First-principles data

Hf₄ZrN₅ [No. 87], dilute-limit Nb incorporation / r2SCAN / heat of solution of Nb -0.88 eV / heat of solution of Nb at saturation 0.03 eV / change of volume by one atom of Nb -2.3 Å³
Zr₅BN₄ [No. 87], dilute-limit Nb incorporation / r2SCAN / heat of solution of Nb 0.81 eV / heat of solution of Nb at saturation 1.10 eV / change of volume by one atom of Nb -3.6 Å³